Compound	Symmetry	Case	Functional	Remark	Substitution energy E_sub [eV]
Sb4 Te3	C2/m, No. 12	I at the Te position (I_Te) (site 2 of 3), on 1 of 18 sublattice sites	rev-vdW-DF2	doubtful: it includes the strain energy of another functional's geometry	-0.20
L12 Pd3Sn	Pm-3m, No. 221	Rh at the Pd position (Rh_Pd), on 1 of 24 sublattice sites	SOGGA	doubtful: it includes the strain energy of another functional's geometry	0.58